We ran r2SCAN+rVV10 on rhombohedral zinc manganese telluride (ZnMnTe$_{2}$) (space group R3m) (at 300 K) and found that its lattice component of thermal conductivity (κ$_{l}$) is 9.1 W/m·K, its κ$_{lat}$ without phonon-isotope scattering is 9.2 W/m·K, its lattice thermal conductivity at a grain size of 100 nm is 3.9 W/m·K, its lattice thermal diffusivity α$_{L}$ is 6.7 mm²/s, its C$_{V}$ per unit volume is 1.35 MJ/(m³ K) and its anharmonic phonon line width in % of frequency (heat-capacity-weighted average) is 1.2.
When Ca2Si (space group Fm-3m) (at 300 K) is calculated with r2SCAN, the lattice component of thermal conductivity (κ$_{l}$) is 8.9 W/m·K, the κ$_{lat}$ without phonon-isotope scattering is 9.2 W/m·K, the lattice thermal conductivity at a grain size of 100 nm is 5.9 W/m·K, the lattice thermal diffusivity α$_{L}$ is 7.0 mm²/s, the C$_{V}$ per unit volume is 1.27 MJ/(m³ K) and the anharmonic phonon line width in % of frequency (heat-capacity-weighted average) is 2.1.
When orthorhombic barium gold selenide (Ba$_{2}$AuSe) (space group Pmmn) (at 300 K) is calculated with r2SCAN+rVV10 (remark: metallic, and in good metals electrons carry most of the heat; the lattice part leaves out scattering by electrons, so may be too high), the lattice thermal conductivity along the a axis is 2.2 W/m·K, the lattice thermal conductivity κ$_{l}$ in the b direction is 3.3 W/m·K and the c-axis lattice thermal conductivity is 2.0 W/m·K.
When BiCrNbO6 (space group Cmm2) (at 600 K) is calculated with r2SCAN+U, the lattice component of thermal conductivity (κ$_{l}$) is 2.3 W/m·K, the κ$_{lat}$ without phonon-isotope scattering is 2.3 W/m·K, the lattice thermal conductivity at a grain size of 100 nm is 2.1 W/m·K, the lattice thermal diffusivity α$_{L}$ is 0.74 mm²/s, the C$_{V}$ per unit volume is 3.17 MJ/(m³ K) and the anharmonic phonon line width in % of frequency (heat-capacity-weighted average) is 5.8.
When WMoTe3Se (space group P3m1) (at 600 K) is calculated with r2SCAN+rVV10, the lattice component of thermal conductivity (κ$_{l}$) is 10 W/m·K, the κ$_{lat}$ without phonon-isotope scattering is 10 W/m·K, the lattice thermal conductivity at a grain size of 100 nm is 6.2 W/m·K, the lattice thermal diffusivity α$_{L}$ is 6.0 mm²/s, the C$_{V}$ per unit volume is 1.68 MJ/(m³ K) and the anharmonic phonon line width in % of frequency (heat-capacity-weighted average) is 0.76.
When FePO4 (space group Cmcm) (at 600 K) is calculated with r2SCAN+U, the lattice component of thermal conductivity (κ$_{l}$) is 4.4 W/m·K, the κ$_{lat}$ without phonon-isotope scattering is 4.4 W/m·K, the lattice thermal conductivity at a grain size of 100 nm is 3.6 W/m·K, the lattice thermal diffusivity α$_{L}$ is 1.3 mm²/s, the C$_{V}$ per unit volume is 3.31 MJ/(m³ K) and the anharmonic phonon line width in % of frequency (heat-capacity-weighted average) is 4.3.
When orthorhombic NbO$_{4}$Sb (space group Pna2$_{1}$) (at 300 K) is calculated with r2SCAN, the lattice thermal conductivity along the a axis is 2.4 W/m·K, the lattice thermal conductivity κ$_{l}$ in the b direction is 1.5 W/m·K and the c-axis lattice thermal conductivity is 2.2 W/m·K.
When ZnGa2Te3S (space group P1) (at 300 K) is calculated with r2SCAN+rVV10, the lattice thermal conductivity along the a axis is 6.6 W/m·K, the lattice thermal conductivity κ$_{l}$ in the b direction is 6.5 W/m·K and the c-axis lattice thermal conductivity is 7.5 W/m·K.
When perovskite NdO$_{3}$Rh (at 600 K) is calculated with r2SCAN, the lattice component of thermal conductivity (κ$_{l}$) is 3.7 W/m·K, the κ$_{lat}$ without phonon-isotope scattering is 3.7 W/m·K, the lattice thermal conductivity at a grain size of 100 nm is 3.0 W/m·K, the lattice thermal diffusivity α$_{L}$ is 1.2 mm²/s, the C$_{V}$ per unit volume is 3.19 MJ/(m³ K) and the anharmonic phonon line width in % of frequency (heat-capacity-weighted average) is 4.0.
We ran r2SCAN on orthorhombic ClErO$_{3}$Se (space group Pnma) (at 300 K) and found that its lattice thermal conductivity along the a axis is 1.2 W/m·K, its lattice thermal conductivity κ$_{l}$ in the b direction is 3.7 W/m·K and its c-axis lattice thermal conductivity is 2.0 W/m·K.
When monoclinic lanthanum scandium chromium sulfide (La$_{2}$ScCrS$_{6}$) (space group P2$_{1}$/c) (at 600 K) is calculated with r2SCAN, the lattice thermal conductivity along the a axis is 1.3 W/m·K, the lattice thermal conductivity κ$_{l}$ in the b direction is 1.6 W/m·K and the c-axis lattice thermal conductivity is 1.6 W/m·K.
When tetragonal BiCoO$_{6}$Sb (space group P4$_{2}$nm) (at 600 K) is calculated with r2SCAN+U, the lattice thermal conductivity along the a axis is 6.3 W/m·K, the lattice thermal conductivity κ$_{l}$ in the b direction is 6.3 W/m·K and the c-axis lattice thermal conductivity is 6.6 W/m·K.